DFT results

PBE gives RuIr3O8 (ruthenium iridium oxide) in R-3 ((11-20) plane strained biaxially by +3%) a unit cell dimension c of 8.770 Å, a ρ_calc of 10.84 g/cm^3, a mean nearest-neighbour distance of 2.014 Å, a minimum distance from O to its nearest neighbors of 1.986 Å, a distance from oxygen to the furthest atom in its first coordination sphere of 2.074 Å and a perpendicular strain ε_⊥ along the (11-20) normal of -2.178 %.